Simulation summary

Sc3Ag2Sn (Cmmm) / r2SCAN / CIE 1976 lightness: 73 / a*: -2 / yellowness (b*): 5 / chroma (C*ab): 5
orthorhombic GaAuNi (Cmcm) / r2SCAN / stiffness matrix element C11: 168 GPa / stiffness matrix element C12: 117 GPa / stiffness matrix element C13: 114 GPa / stiffness matrix element C22: 157 GPa / stiffness matrix element C23: 116 GPa / stiffness matrix element C33: 234 GPa
rhombohedral SmBrClF (R3m) / r2SCAN+rVV10 shifted to the HSE06 gap / static refractive index n(0): 1.85 / optical permittivity ε_opt: 3.42 / refractive index at 589 nm: 1.88 / Δn (long-wavelength limit): 0.029 / birefringence (λ = 589 nm): 0.031 / V-number: 36
rhombohedral AmBe2K2F8 (R-3m) / HSE06 / calculated direct band gap: 2.48 eV
monoclinic Mg(H2PO4)2·2H2O (P2_1/c) / r2SCAN+rVV10 / bulk-to-shear modulus ratio: 1.74 / speed of longitudinal sound waves: 6.29 km/s / shear wave velocity: 3.59 km/s / vm: 3.99 km/s / θD: 577 K / minimum lattice thermal conductivity κ_min: 1.8 W/(m·K)
orthorhombic In2Cs2Br5 (Ima2) / r2SCAN+rVV10 / In–Br nearest-neighbor distance: 2.76 angstrom / Cs–Br nearest-neighbor distance: 3.73 angstrom
tetragonal In2Cu2Pd2ZrHf (P-4m2) / r2SCAN / intraband plasma frequency: 4.02 eV / Fermi velocity vF (rms): 5.44 ×10⁵ m/s / interconnect figure of merit ρλ: 17.3 ×10⁻¹⁶ Ω m² / lowest plasma frequency ωp: 3.95 eV / ħω_p (max): 4.05 eV / ρλ product along the best axis: 17.1 ×10⁻¹⁶ Ω m²
cubic CuKCs2F6 (Fm-3m) / r2SCAN / calculated energy band gap: 2.3 eV
triclinic VPbTl2Cl6 (P-1) / HSE06 / calculated direct band gap: 3.17 eV / calculated band gap including spin-orbit coupling: 2.67 eV
orthorhombic RbSH·H2O (Cmc2_1) / r2SCAN+rVV10 shifted to the HSE06 gap / refractive index along the a axis at 589 nm: 1.70 / RI at 589 nm (along b): 1.66 / refractive index along the c axis at 589 nm: 1.70
Y4AsTe2S (P2/m) / r2SCAN+rVV10 / bare conduction-electron plasma energy Ep: 3.38 eV / minimum Drude plasma frequency over polarization directions: 2.40 eV / ħω of the lowest plasmon: 16.56 eV / fraction of incident sunlight absorbed by an opaque specimen: 55 % / visible light transmission (VLT) through a 10 nm film: 54 % / hyperbolic window width: 0.65 eV
orthorhombic Ga2InCl7 (Pna2_1) / HSE06 / calculated energy band gap: 4.6 eV
tetragonal AlCuAu2 (P4/mmm) / r2SCAN / Al quadrupolar coupling magnitude: 1.71 MHz / Al NQR frequency ν_NQR (highest line): 0.514 MHz
Ca2Ni2Zn (Immm) / r2SCAN / bulk resistivity times mean free path along the axis where the product is largest: 17.6 ×10⁻¹⁶ Ω m²
CaTi2O5 (Pbam) / r2SCAN / stiffness matrix element C44: 74.8 GPa / stiffness matrix element C55: 56.7 GPa / stiffness matrix element C66: 69.7 GPa
rhombohedral Sn4Pt3 (R-3m) / r2SCAN / hyperbolic window width: 0.00 eV / absorptive part ε2 of the interband dielectric function averaged from 800 to 2500 nm: 30